Calculated properties

## gaseous RuOBr⁻, quintet, anion of: bromooxoruthenium
ωB97X-D3(BJ) results
harmonic wavenumber (mode 1 of 4 in ascending order): 95 cm-1
harmonic wavenumber (mode 2 of 4 in ascending order): 97 cm-1
harmonic wavenumber (mode 3 of 4 in ascending order): 207 cm-1
harmonic wavenumber (mode 4 of 4 in ascending order): 851 cm-1

## amorphous WO3 with 4.1 OH per nm² (a model of tungsten's native oxide), HfCl4 adsorbed, 1.46 nm² cell, gas at 10 Pa
transition-state theory on rev-vdW-DF2//r2SCAN+rVV10 results
remark: not checked against measurements; one patch of a glass that a learned potential made
log10 of the equilibrium fractional coverage by the intact molecule, ignoring reactions (250 °C): -4.2

## LiNbO3-type lithium tantalate, Al_i center, at the chemical-potential limit giving the lowest formation energy, Δμ(Al) = -1.71 eV (elemental reference)
r2SCAN with HSE06 band edges results
remark: a lower state may be missing; the guest may have taken a host atom's site; not checked against measurements
formation energy with Fermi level at valence band top (charge +3): -11.27 eV
formation energy with Fermi level in mid gap: -3.12 eV

## Si0.5Ge0.5(100)-(2×1), with one H on each dimer atom, Cl atom (bonded to Ge of the surface) of reacted Cl2 (split into Cl (on Ge) and Cl (on Si)), coverage 0.82 per nm²
HSE06 ΔSCF on r2SCAN+rVV10 geometries results
remark: one random arrangement of the alloy; other products may be lower
core-level Cl 2p3/2 binding energy (from the vacuum level of the adsorbate-free surface, calibrated to one measured line): 203.25 eV

## GaN (gallium nitride), Mg_Ga-B_Ga associate, charge state -1, C1 symmetry
HSE06 at r2SCAN's lattice results
bond length B-N (the shortest at the defect): 1.596 Å

## h-BN-like ZnO with 33.3% Mg substitution on the cation sublattice, layers constrained to be planar, 0% biaxial strain relative to the wurtzite phase's (0001) plane, one Zn32Mg16O48 SQS cell
r2SCAN+rVV10 results
remark: not checked against measurements
lattice constant a: 3.239 Å
lattice constant c: 4.679 Å

## pristine ruthenium (0001) substrate, surface Ru atom (bonded to 9 Ru, and to N of the adsorbate; 0.1 Å above the adsorbate-free surface's top heavy atom; one of 2 alike) beside intact adsorbed SiMe2(NMe2)2, surface concentration Γ = 0.99 nm⁻²
r2SCAN ΔSCF on r2SCAN+rVV10 geometries results
remark: its lab check passed, but had no case like this
core-level Ru 3d5/2 binding energy (from the Fermi level, calibrated to one measured line): 279.78 eV
core-level Ru 3d5/2 binding-energy shift (relative to the substrate's own line): -0.22 eV
initial-state part of the Ru 3d5/2 shift (relative to the substrate's own line): -0.18 eV
final-state (screening) part of the Ru 3d5/2 shift (relative to the substrate's own line): -0.04 eV

## amorphous SiO2 with 4.1 OH/nm², reaction O-H* + HfCl4 → O-HfCl3* + HCl at a full inhibitor layer of methanesulfonic acid (bound by MeSO3H + OH* → CH3SO3* + H2O; 3.4 per nm²), slab cell with a surface area of 1.45 nm²
r2SCAN+rVV10 results
remark: not checked against measurements; one patch of a glass that a learned potential made; the slab has a lower form
transition-state energy (relative to the separated reactants): 0.42 eV
activation barrier (from the adsorbed state): 1.75 eV
shift of the transition-state energy by the inhibitor (inhibited less uninhibited surface, each at its best site): 1.15 eV
reaction energy (from the separated reactants to the adsorbed products): 0.34 eV
reaction energy (from the separated reactants to the separated products): -0.19 eV

## W at the Rh(111)/TiN(111) coincidence interface with Ti-terminated TiN, area per solute 1.00 nm², supercell with 16:13 surface cells, rotation angle 13.9°, in-plane strains in TiN of -0.4% and -0.4%
DFT-r2SCAN results
remark: not checked against measurements; an idealized interface, with no sites tried inside the TiN; the conductor would break within itself first
free-surface segregation energy from a substitutional site in bulk Rh (negative if bound) (solute on the Rh fracture surface): -0.32 eV

## diamond (carbon), O_C-B_C associate, charge +1, atom: O with 3 C at 1.63 Å and 1 B at 1.69 Å, part of the defect
r2SCAN ΔSCF results
remark: such values missed their lab check; less sure, as charge may have moved towards the hole
core-level O 1s binding-energy shift (relative to interstitial O at charge 0): 3.77 eV
final-state (screening) part of the O 1s shift (relative to interstitial O at charge 0): -1.96 eV

## gaseous ZrCl3(NHtBu), name: (tert-butylamido)trichlorozirconium
B2GP-PLYP-D3(BJ)//ωB97X-D3(BJ) results
remark: not checked against measurements
vertical ionization energy: 9.42 eV
adiabatic ionization energy: 8.79 eV
vertical electron affinity: 0.41 eV
adiabatic electron affinity: 0.91 eV
anion vertical detachment energy: 1.42 eV

## interstitial O2 in amorphous In-Zn-O (In:Zn = 2:1), at a site beside a void where it rests at charge 0 as a triplet O2 molecule, with O bonded to Zn at 2.20 Å, and O bonded to Zn at 2.22 Å, Fermi level at the conduction band minimum, against O2 gas
DD-PBE0 results
remark: a learned potential made the glass; not checked against measurements, and a related check on crystals missed; without dispersion; one site in one model; includes a lasting rearrangement of the glass
formation energy (charge -1): 0.38 eV

## In_5 cluster on hydroxylated α-Al2O3(0001) with 15.3 bridging OH groups per nm², most stable configuration found, no reaction with the surface
DFT-PBEsol results
remark: the same calculation in r2SCAN+rVV10 missed its lab check
binding energy per atom against isolated adatoms (positive if bound): 0.90 eV
energy to detach one atom as an isolated adatom: 1.13 eV
binding energy per atom against free atoms (positive if bound): 1.77 eV
energy to split into adsorbed clusters of 3 and 2 atoms: 2.02 eV

## AlN (aluminum nitride) [P63mc], struck N lattice atom, wurtzite phase, primary knock-on atom with 4 Al nearest neighbors, 192-atom simulation cell, T = 0 K, initial velocity along [-1 0.57 0.43 0.55], 33° from the vector to a nearest neighbor, aimed 1.0 Å wide of the Al atom 1.6 Å ahead
r2SCAN molecular dynamics results
remark: not checked against measurements; from the kinematics of one head-on collision with a free atom
minimum H ion energy to give the threshold recoil (for any lasting damage): 78.6 eV
minimum He ion energy to give the threshold recoil (for any lasting damage): 28.5 eV
minimum B ion energy to give the threshold recoil (for any lasting damage): 20.0 eV
minimum F ion energy to give the threshold recoil (for any lasting damage): 20.2 eV
minimum Ar ion energy to give the threshold recoil (for any lasting damage): 25.6 eV
minimum As ion energy to give the threshold recoil (for any lasting damage): 37.1 eV

## beta-gallium(III) oxide, Ge_Ga-C_O associate, charge -1, at a 4-fold site of O and a 4-fold site of Ga, Cs symmetry, atom: the defect's C, with 1 Ge and 3 Ga as neighbours
DFT-r2SCAN results
on-site force constant (stiffest axis, with all other atoms held): 36.8 eV/Å²
on-site force constant (middle axis, with all other atoms held): 21.3 eV/Å²
on-site force constant (softest axis, with all other atoms held): 18.0 eV/Å²

## near-interface oxygen vacancy in a-Al2O3/a-InGaZn4O7, 6.4 Å into the amorphous InGaZn4O7 from interface 1, total charge +1, reaction: H in the O vacancy → the vacancy + H on a nearby anion
DFT-r2SCAN results
remark: one path at one site in one model; the products have a lower arrangement; only H's modes are counted; not checked against measurements
zero-point correction to the forward barrier (with hydrogen): -0.047 eV
zero-point correction to the forward barrier (with deuterium): -0.033 eV
zero-point correction to the reverse barrier (with hydrogen): -0.185 eV
zero-point correction to the reverse barrier (with deuterium): -0.131 eV
zero-point correction to the reaction energy (with hydrogen): 0.138 eV
zero-point correction to the reaction energy (with deuterium): 0.097 eV

## SiBr2I_ads → SiBrI_ads + Br_ads on silicon-terminated NbSi2(10-12)
harmonic transition-state theory on RPBE//rev-vdW-DF2 results
log10 of the forward rate constant in s⁻¹ (200 °C): 9.4
log10 of the forward rate constant in s⁻¹ (300 °C): 10.0
log10 of the forward rate constant in s⁻¹ (400 °C): 10.3
log10 of the backward rate constant in s⁻¹ (300 °C, per site at unit coverages): 6.9

## amorphous In-Ga-Zn oxide (In:Ga:Zn = 2:2:1), Zn atom (bonded to 3 O at 1.90 to 2.00 Å), defect-free, quenched sample 7
LAK on r2SCAN geometries results
remark: such values missed their lab check; a learned potential made the glass
quadrupole coupling C_Q of ⁶⁷Zn: 40.1 MHz

## pair of neutral C and Ru atoms in vacuum, lowest state identified, spin-unrestricted SCF
scalar-relativistic MP2 results
remark: unlike r2SCAN's
net number of unpaired spins (0.15 Å apart): 0.00

## removal of one sulfur atom from an isolated RuS3 molecule to leave RuS2
CCSD(T)//ωB97X-D3(BJ) results
remark: not checked against measurements; some of this molecule's thresholds have a large triples correction; a ground state's spin is unsure
bond dissociation energy at 0 K: 4.09 eV

## In2O3 (amorphous), O atom (bonded to 3 In; 2.86 Å from the defect) at interstitial H (charge -1; as a hydroxyl; nearest metals In at 2.6 Å, In at 2.7 Å, In at 2.8 Å, In at 2.8 Å and In at 3.1 Å)
DFT-r2SCAN results
remark: such values missed their lab check; a learned potential made the glass; it may ionize in a larger cell; metals trap two of the electrons, and in HSE06 such forms are almost never as stable as charge +1; includes a lasting rearrangement of the glass
quadrupole coupling C_Q of ¹⁷O: 6.06 MHz
field-gradient asymmetry η: 0.30

## conversion of adsorbed Mo(NH2)I to adsorbed Mo(HI)(NH) on Mo/N-terminated β-Mo2N(001)
harmonic transition-state theory on r2SCAN+rVV10//rev-vdW-DF2 results
remark: the same calculation in rev-vdW-DF2 missed its lab check on barriers; the program warned about an electronic state; a lower path, on which other bonds change too, may exist; the barrier may be too low, as DFT didn't follow the whole path
log10 of the forward rate constant in s⁻¹ (200 °C): -22.2
log10 of the forward rate constant in s⁻¹ (300 °C): -16.0
log10 of the forward rate constant in s⁻¹ (400 °C): -11.6

## Bi at the coincidence interface of Cu(111) with bcc Ta(110), one impurity atom per 0.78 nm², near-coincidence match of 14:10 surface cells, in-plane rotation 10.2°, misfit accommodated by straining the tantalum 3.1% and -2.7%
DFT-r2SCAN results
remark: this method missed its lab check; an idealized interface, with no sites tried inside the Ta; the conductor would break within itself first
Rice-Wang change in the work of separation per solute atom (negative if embrittling) (solute on the Ta fracture surface): -2.88 eV
change in the work of separation per area (solute on the Ta fracture surface): -0.60 J/m²

## thermal ALD of Al3Sc on Al/Sc-terminated Al3Sc(111) from Sc(N(CH3)2)3, then AlH3(N(CH3)3), doses: 10 Pa for 2 s then 100 Pa for 10 s, with 5 s purges
a mean-field microkinetic model on optB88-vdW//rev-vdW-DF2 (worse than guessing on published processes) results
remark: this model missed its lab check; growth from the precursor alone may be false; the model has no sink for the precursor's carbon, so any that stays limits growth; saturation is unsure, as dense layers rebuild the surface; the cycles deposit an excess of the co-reactant's metal, with solid AlN favoured; the co-reactant alone keeps depositing its own metal
net Al growth per cycle (100 °C): 29000 atoms/nm²
net Sc growth per cycle (100 °C): 0.0070 atoms/nm²
net Al growth per cycle (400 °C): 20000 atoms/nm²
net Sc growth per cycle (400 °C): 0.00 atoms/nm²